crystal  space group  system  theory  result
MnBe12  I4/mmm  -  r2SCAN  mean interband ε″ (800–2500 nm) 27
Y2ZrIn  P4/mmm  -  r2SCAN  electron occupation of the 5p subshell per indium atom 2.3; normalized first moment of the occupied In 5p projected density of states about EF -2.02 eV
Sr3Pt2Sn3  Cmcm  -  r2SCAN  N_4d(EF) of Sr in states/(eV·Sr atom) 0.49; N_5d(EF) of Pt in states/(eV·Pt atom) 0.35; N_5s(EF) of Sn in states/(eV·Sn atom) 0.043; N_5p(EF) of Sn in states/(eV·Sn atom) 0.73
BaCu6P4  I4/mmm  -  r2SCAN  Bader partial charge averaged over Ba sites 1.35 e; Bader partial charge averaged over Cu sites 0.31 e; Bader partial charge averaged over P sites -0.81 e
Y4Al5Si6  Cmc21  -  r2SCAN  mean atomic volume 20 Å³/atom
Pt2AgIn4  R-3m  -  r2SCAN  hyperbolic bandwidth 0.00 eV; mean interband ε″ (800–2500 nm) 41
BaZnOS  Cmcm  -  r2SCAN  pressure coefficient of the band gap dE_g/dP -24.3 meV/GPa; theoretical band gap volume deformation potential 1.62 eV; theoretical hydrostatic deformation potential of the lowest direct gap (dE/d ln V) -3.88 eV; bulk modulus of elasticity 66.5 GPa
Ti3PtC  Cmcm  -  r2SCAN  imaginary dielectric function ε2 (interband only) at 0.5 eV 65; imaginary dielectric function ε2 (interband only) at 0.75 eV 50; imaginary dielectric function ε2 (interband only) at 1 eV 40; imaginary dielectric function ε2 (interband only) at 1.25 eV 35; imaginary dielectric function ε2 (interband only) at 1.5 eV 27; imaginary dielectric function ε2 (interband only) at 2 eV 20
SrP4  P21/c  -  r²SCAN+rVV10  C11 82.8 GPa; C12 38.8 GPa; C13 40.3 GPa; C22 58.4 GPa; C23 38.0 GPa; C33 82.8 GPa
Ca5In2  Ibam  -  r2SCAN  B0 28 GPa
K2Li4AsP  Pmm2  -  r2SCAN  electric field gradient (EFG) Vzz at arsenic nuclei 6.94 ×10²¹ V/m²; asymmetry parameter of the electric field gradient at As 0.62; abs(CQ) for As 52.2 MHz; highest NQR transition frequency for As 27.7 MHz; electric field gradient (EFG) Vzz at phosphorus nuclei 2.63 ×10²¹ V/m²; asymmetry parameter of the electric field gradient at P 0.32
TiNbAl2  P4/mmm  -  r2SCAN  N_3d(EF) of Ti in states/(eV·Ti atom) 0.94; N_4d(EF) of Nb in states/(eV·Nb atom) 0.65; N_3p(EF) of Al in states/(eV·Al atom) 0.16
MgZrZn  I4mm  -  r2SCAN  B0 73 GPa
Rh2VGe  I4/mmm  -  r2SCAN  magnetic polarization J 0.28 T; DOS spin polarization at EF 50 %
Na2UTiS4  P2/m  -  HSE06  theoretical E_gap 1.1 eV
LaIn2Sn  P4/mmm  Mössbauer hyperfine parameters of 119Sn  r2SCAN  Sn isomer shift relative to CaSnO3 or SnO2 2.37 mm/s; Sn Mössbauer ΔEQ -1.78 mm/s; electric field gradient (EFG) Vzz at tin nuclei 21.4 ×10²¹ V/m²; asymmetry parameter of the electric field gradient at Sn 0.00